Simulation summary

With DFT-r2SCAN, we obtain for CsPrSiO4 [P21/m] a mean Bader basin volume (Cs) of 36.4 Å³, a mean Bader basin volume (Pr) of 17.7 Å³, a mean Bader basin volume (Si) of 2.8 Å³ and a mean Bader basin volume (O) of 17.4 Å³.

Calculations on fairfieldite (Ca2Mn(PO4)2·2H2O) with r²SCAN+U yield a mean Bader basin volume (Ca) of 11.7 Å³, a mean Bader basin volume (Mn) of 10.1 Å³, a mean Bader basin volume (H) of 1.5 Å³, a mean Bader basin volume (P) of 2.8 Å³ and a mean Bader basin volume (O) of 14.8 Å³.

With r²SCAN+rVV10, we obtain for Tl3Bi3TiS8 [R-3m] a mean Bader basin volume (Tl) of 29.9 Å³, a mean Bader basin volume (Bi) of 21.8 Å³, a mean Bader basin volume (Ti) of 9.4 Å³ and a mean Bader basin volume (S) of 28.2 Å³.

With r²SCAN+rVV10, we obtain for tetragonal SnPbBaCl6 [P42nm, no. 102] a mean Bader basin volume (Ba) of 28.0 Å³, a mean Bader basin volume (Pb) of 24.7 Å³, a mean Bader basin volume (Sn) of 22.6 Å³ and a mean Bader basin volume (Cl) of 36.6 Å³.

Calculations on monoclinic Ir2Ca3B [C2/c, no. 15] with DFT-r2SCAN yield a mean Bader basin volume (Ca) of 14.9 Å³, a mean Bader basin volume (Ir) of 36.4 Å³ and a mean Bader basin volume (B) of 13.7 Å³.

Calculations on Sc2Mg2PtCuZn2 [P-4m2] with DFT-r2SCAN yield a mean Bader basin volume (Sc) of 11.3 Å³, a mean Bader basin volume (Mg) of 5.8 Å³, a mean Bader basin volume (Pt) of 31.1 Å³, a mean Bader basin volume (Cu) of 24.4 Å³ and a mean Bader basin volume (Zn) of 22.5 Å³.

Calculations on monoclinic SrCo2(PO4)2·2H2O [C2/m, no. 12] with r²SCAN+U yield a mean Bader basin volume (Sr) of 17.2 Å³, a mean Bader basin volume (Co) of 9.0 Å³, a mean Bader basin volume (H) of 1.4 Å³, a mean Bader basin volume (P) of 2.8 Å³ and a mean Bader basin volume (O) of 13.8 Å³.

Calculations on hexagonal CoTi3Zr3As2 [P-62m, no. 189] with DFT-r2SCAN yield a mean Bader basin volume (Zr) of 16.2 Å³, a mean Bader basin volume (Ti) of 12.5 Å³, a mean Bader basin volume (Co) of 21.9 Å³ and a mean Bader basin volume (As) of 24.2 Å³.

Calculations on triclinic Al3Cu2Ni3 [P-1, no. 2] with DFT-r2SCAN yield a mean Bader basin volume (Ni) of 15.5 Å³, a mean Bader basin volume (Cu) of 14.6 Å³ and a mean Bader basin volume (Al) of 6.3 Å³.

With r²SCAN+U, we obtain for trigonal PuMnAgO6 [P-31c, no. 163] a mean Bader basin volume (Ag) of 16.7 Å³, a mean Bader basin volume (Mn) of 6.8 Å³, a mean Bader basin volume (Pu) of 13.5 Å³ and a mean Bader basin volume (O) of 13.1 Å³.

Calculations on orthorhombic ZrInLiS4 [Imma, no. 74] with DFT-r2SCAN yield a mean Bader basin volume (Li) of 3.8 Å³, a mean Bader basin volume (In) of 15.1 Å³, a mean Bader basin volume (Zr) of 12.4 Å³ and a mean Bader basin volume (S) of 30.7 Å³.

Calculations on monoclinic ZnNiCa2 [P21/m, no. 11] with DFT-r2SCAN yield a mean Bader basin volume (Ca) of 16.4 Å³, a mean Bader basin volume (Ni) of 31.9 Å³ and a mean Bader basin volume (Zn) of 30.6 Å³.

With DFT-r2SCAN, we obtain for rhombohedral ZrHf2Sc [R3m, no. 160] a mean Bader basin volume (Sc) of 14.8 Å³, a mean Bader basin volume (Hf) of 28.1 Å³ and a mean Bader basin volume (Zr) of 20.4 Å³.

With r²SCAN+rVV10, we obtain for rhombohedral GdCsPo2 [R-3m, no. 166] a mean Bader basin volume (Cs) of 41.0 Å³, a mean Bader basin volume (Gd) of 20.1 Å³ and a mean Bader basin volume (Po) of 53.5 Å³.

With r²SCAN+rVV10, we obtain for monoclinic C10H12S3 [C2/m, no. 12] a mean Bader basin volume (C) of 9.3 Å³, a mean Bader basin volume (H) of 6.7 Å³ and a mean Bader basin volume (S) of 25.3 Å³.

Calculations on wurtz-stannite CdLi2GeO4 with DFT-r2SCAN yield a mean Bader basin volume (Li) of 3.0 Å³, a mean Bader basin volume (Cd) of 16.5 Å³, a mean Bader basin volume (Ge) of 7.9 Å³ and a mean Bader basin volume (O) of 15.6 Å³.

Calculations on monoclinic Ag3Mg7 [C2/m, no. 12] with DFT-r2SCAN yield a mean Bader basin volume (Mg) of 8.3 Å³ and a mean Bader basin volume (Ag) of 45.9 Å³.

With DFT-r2SCAN, we obtain for tetragonal BiSnIn14 [P4/mmm, no. 123] a mean Bader basin volume (In) of 26.4 Å³, a mean Bader basin volume (Sn) of 29.3 Å³ and a mean Bader basin volume (Bi) of 31.7 Å³.

Calculations on orthorhombic AuMg4Ca [Pmma, no. 51] with DFT-r2SCAN yield a mean Bader basin volume (Ca) of 17.4 Å³, a mean Bader basin volume (Mg) of 17.6 Å³ and a mean Bader basin volume (Au) of 56.9 Å³.

With r²SCAN+rVV10, we obtain for CsEuI2Cl [P4/mbm] a mean Bader basin volume (Cs) of 45.9 Å³, a mean Bader basin volume (Eu) of 20.7 Å³, a mean Bader basin volume (I) of 57.6 Å³ and a mean Bader basin volume (Cl) of 39.8 Å³.

With DFT-r2SCAN, we obtain for Ac(SeO3)Cl [Pnma] a mean Bader basin volume (Ac) of 23.0 Å³, a mean Bader basin volume (Se) of 17.8 Å³, a mean Bader basin volume (Cl) of 38.5 Å³ and a mean Bader basin volume (O) of 18.4 Å³.

With r²SCAN+rVV10, we obtain for La4GeBiN [Cmcm] a mean Bader basin volume (La) of 25.3 Å³, a mean Bader basin volume (Ge) of 41.2 Å³, a mean Bader basin volume (Bi) of 45.8 Å³ and a mean Bader basin volume (N) of 15.0 Å³.

Calculations on NbCo2Ir [P4/mmm] with DFT-r2SCAN yield a mean Bader basin volume (Nb) of 11.8 Å³, a mean Bader basin volume (Co) of 11.3 Å³ and a mean Bader basin volume (Ir) of 17.8 Å³.

With DFT-r2SCAN, we obtain for Zr6In5Sn [Immm] a mean Bader basin volume (Zr) of 18.3 Å³, a mean Bader basin volume (In) of 25.3 Å³ and a mean Bader basin volume (Sn) of 27.6 Å³.